HISS run on NbSnPtTe₆ (R3, #146), under biaxial strain of +2% in the (0001) plane, other dimensions fixed finished: density of states within about 0.2 eV of the Fermi level = 0.344 states/eV per atom
PBEsol run on MoCo₃ (P-6m2, #187) finished: density of states within about 0.2 eV of the Fermi level = 1.127 states/eV per atom, mean Fermi velocity = 2.917 10⁵ m/s, spin polarisation near the Fermi level = -25.39 %, largest spin moment on one atom = 1.620 μB, magnetocrystalline anisotropy (positive for an easy axis) = 0.081 meV/atom, magnetocrystalline anisotropy per volume (positive for an easy axis) = 1.112 MJ/m³
LDA run on Hf₂CrPt (P4/mmm, #123) finished: density of states within about 0.2 eV of the Fermi level = 0.829 states/eV per atom, mean Fermi velocity = 3.493 10⁵ m/s, spin polarisation near the Fermi level = -13.58 %, largest spin moment on one atom = 0.430 μB
OFR2 run on Hf4FeCu3 (Pmmm), +2.4% biaxial strain in the (001) plane finished: density of states within about 0.2 eV of the Fermi level = 0.943 states/eV per atom, spin polarisation near the Fermi level = 10.29 %, largest spin moment on one atom = 1.014 μB
LDA run on Li₂MoF₆ (P312, #149), (0001)-plane biaxial strain: -1.5% finished: density of states within about 0.2 eV of the Fermi level = 0.856 states/eV per atom, spin polarisation near the Fermi level = 100 %, largest spin moment on one atom = 1.611 μB
optPBE-vdW run on Rh₂Mg₃ (P-3m1, #164), using the Rh₂In₃ cell parameters finished: density of states within about 0.2 eV of the Fermi level = 0.437 states/eV per atom
r²SCAN run on Nb₂MoRu (P4/mmm, #123) finished: density of states within about 0.2 eV of the Fermi level = 0.418 states/eV per atom
r²SCAN run on Y₂Ni₂Zn (Immm, #71), +1.5% shear, axes [100] and [010] finished: density of states within about 0.2 eV of the Fermi level = 0.629 states/eV per atom, energy relative to the unstrained cell = 0.669 meV/atom, shear stress = 0.785 GPa
TASK run on HfTiNbSn (P4mm, #99) finished: density of states within about 0.2 eV of the Fermi level = 0.578 states/eV per atom, mean Fermi velocity = 4.320 10⁵ m/s
HISS run on Hf5MoIr4 (P4/mmm) finished: density of states within about 0.2 eV of the Fermi level = 0.436 states/eV per atom
HSE06 run on FePdNi (C2/m, #12) (remark: doubtful: it relaxed to a cell whose proportions differ from the given one's by over 8%) finished: density of states within about 0.2 eV of the Fermi level = 0.224 states/eV per atom, spin polarisation near the Fermi level = 1.31 %, largest spin moment on one atom = 3.582 μB
r²SCAN run on FeCuSi (P6₃/mmc, #194) (remark: not the ground state) finished: density of states within about 0.2 eV of the Fermi level = 0.641 states/eV per atom, spin polarisation near the Fermi level = -59.38 %, largest spin moment on one atom = 2.364 μB
r2SCAN-L run on Co₂ScO₆ (P-31m, #162) finished: density of states within about 0.2 eV of the Fermi level = 0.533 states/eV per atom, spin polarisation near the Fermi level = -99.31 %, largest spin moment on one atom = 0.750 μB
MS-B86bl run on ZrGe₂ (P6₂22, #180) finished: density of states within about 0.2 eV of the Fermi level = 0.410 states/eV per atom
LDA (VWN) run on ScRh4In3 (Pmmm) finished: density of states within about 0.2 eV of the Fermi level = 0.297 states/eV per atom
BLYP run on PdAu₆In₂ (C2/m, #12) finished: density of states within about 0.2 eV of the Fermi level = 0.275 states/eV per atom
LDA run on V2CoNi2Si4 (P3m1) finished: density of states within about 0.2 eV of the Fermi level = 0.638 states/eV per atom, spin polarisation near the Fermi level = 39.78 %, largest spin moment on one atom = 0.483 μB
BEEF-vdW run on HfTaV2C4 (C2/m), +1.5% uniaxial strain along [100] (remark: doubtful: the average over energy may be far from the value at the Fermi level itself, and can even change the other way) finished: density of states within about 0.2 eV of the Fermi level = 0.438 states/eV per atom
PBEsol run on BaMgCu₂P₂ (P-3m1, #164), (10-10)-plane biaxial strain: -1.5% finished: density of states within about 0.2 eV of the Fermi level = 0.098 states/eV per atom, energy relative to the unstrained cell = 3.755 meV/atom, mean in-plane stress, positive in tension = -2.174 GPa
r²SCAN run on Ru₃WGe₄ (R3, #146) finished: density of states within about 0.2 eV of the Fermi level = 0.636 states/eV per atom
r²SCAN run on Ag₃Sn₅ (Cm, #8) finished: density of states within about 0.2 eV of the Fermi level = 0.379 states/eV per atom
OFR2 run on Mo2Fe3Al (P4/mmm) finished: density of states within about 0.2 eV of the Fermi level = 0.705 states/eV per atom, spin polarisation near the Fermi level = 30.80 %, largest spin moment on one atom = 1.951 μB
optB88-vdW run on CoPtNi₂Si₄ (I4mm, #107), (001)-plane biaxial strain: +1.2% finished: density of states within about 0.2 eV of the Fermi level = 0.374 states/eV per atom
LDA run on Mg5NiIn (P4/mmm), -0.75% biaxial strain in the (001) plane finished: density of states within about 0.2 eV of the Fermi level = 0.399 states/eV per atom
PBEsol run on CuMo₈ (I4/mmm, #139), +1% [110] uniaxial strain finished: density of states within about 0.2 eV of the Fermi level = 0.784 states/eV per atom, energy relative to the unstrained cell = 1.007 meV/atom, uniaxial stress, positive in tension = 2.221 GPa
PBEsol run on Sc₂Ni₄AlSi₃ (P-4m2, #115), +3.38% shear, axes [110] and [001] finished: density of states within about 0.2 eV of the Fermi level = 0.572 states/eV per atom, energy relative to the unstrained cell = 3.327 meV/atom, shear stress = 2.269 GPa
LDA run on WVS₂Se₂ (P-6m2, #187) finished: density of states within about 0.2 eV of the Fermi level = 0.570 states/eV per atom, spin polarisation near the Fermi level = -19.52 %, largest spin moment on one atom = 0.388 μB
vdW-DF3-opt2 run on TiSnS₂Se₂ (C2/m, #12) finished: density of states within about 0.2 eV of the Fermi level = 0.244 states/eV per atom
r2SCAN+rVV10 run on TiHf2TaSi4 (Pmmm) finished: density of states within about 0.2 eV of the Fermi level = 0.487 states/eV per atom
rMS-RPBEl run on Fe5Ga2Al (I4/mmm), spins ferromagnetic (remark: doubtful: it relaxed to a cell whose proportions differ from the given one's by over 8%) finished: density of states within about 0.2 eV of the Fermi level = 0.695 states/eV per atom, spin polarisation near the Fermi level = -45.94 %, largest spin moment on one atom = 2.540 μB
HSE06 run on Pt₂Te₃ (R-3m, #166) finished: density of states within about 0.2 eV of the Fermi level = 0.219 states/eV per atom
TPSS run on Sc₃TaCo₄ (P4/mmm, #123), (001)-plane biaxial strain: -1% finished: density of states within about 0.2 eV of the Fermi level = 0.826 states/eV per atom